Simulation summary

rev-vdW-DF2 predicts that the reaction Ru(acac)* → Ru(CH3C(O)CHC(CH2)O)* + H* on Al/Ru-terminated RuAl(110) (acac: acetylacetonate) (remark: this method missed its lab check) has an E<sub>TS</sub> − E<sub>IS</sub>, with the adsorbed reactant as initial state of 0.27 eV.
rev-vdW-DF2 gives MeCp–SiH<sub>2</sub> bond breaking, cyclo[C(CH<sub>3</sub>)(SiH<sub>2</sub>)CHCHCHCH]* → (MeCp)* + SiH<sub>2</sub>*, on Si-terminated ZrSi<sub>2</sub> (021) (lattice parameters c < a < b) (remark: this method missed its lab check) an E<sub>TS</sub> − E<sub>IS</sub>, with the adsorbed reactant as initial state of 0.74 eV.
rev-vdW-DF2 gives cyclo[CH<sub>2</sub>CH<sub>2</sub>CH<sub>2</sub>CHCH]* → cyclo[CH<sub>2</sub>CH<sub>2</sub>CHCHCH]* + H* on the Ni/Si-terminated NiSi(010) surface (axes b < a < c) (remark: this method missed its lab check; the saddle has no imaginary mode on a rigid slab; the barrier may be too low, as DFT didn't follow the whole path) an E<sub>TS</sub> − E<sub>IS</sub>, with the adsorbed reactant as initial state of 1.16 eV and an E<sub>a</sub>,app (from the gas-phase reactant) of -0.78 eV.
rev-vdW-DF2 predicts that HfH(NH)F* dissociation to HfH(NH)* + F* on the HfN(100) surface exposing both Hf and N (remark: this method missed its lab check) has an E<sub>TS</sub> − E<sub>IS</sub>, with the adsorbed reactant as initial state of 1.29 eV.
RPBE//rev-vdW-DF2 predicts that the reaction hfac* → CHC(CF3)O* + CF3CO* on Rh(100) (hfac: hexafluoroacetylacetonate) has an E<sub>TS</sub> − E<sub>IS</sub>, with the adsorbed reactant as initial state of 0.63 eV.
rev-vdW-DF2 gives the reaction SiH(CH3)3* → SiH(CH3)2* + CH3* on Ir(111) precovered with 1.9 hfac per nm² (1.61 nm² cell, hfac: hexafluoroacetylacetonate) (remark: this method missed its lab check on clean surfaces' barriers; the barrier may be too high, as the path starts above the reactants' lowest state; further bonds break past the saddle) an E<sub>TS</sub> − E<sub>IS</sub>, with the adsorbed reactant as initial state of 1.85 eV and an E<sub>a</sub>,app (from the gas-phase reactant) of 1.26 eV.
rev-vdW-DF2 gives the reaction TiBr4* → TiBr3* + Br* on Al-terminated γ-TiAl(110) precovered with 8.8 H per nm² (1.37 nm² cell) (remark: this method missed its lab check on clean surfaces' barriers) an E<sub>TS</sub> − E<sub>IS</sub>, with the adsorbed reactant as initial state of 0.41 eV, an E<sub>a</sub>,app (from the gas-phase reactant) of -2.02 eV and a change in transition-state energy from the clean surface, with both energies relative to the gas of -0.01 eV.
r²SCAN+rVV10//rev-vdW-DF2 gives the reaction CH2NH2* → CH2* + NH2* on Co/Si-terminated CoSi2(110) (remark: the same calculation in rev-vdW-DF2 missed its lab check) an E<sub>TS</sub> − E<sub>IS</sub>, with the adsorbed reactant as initial state of 1.06 eV.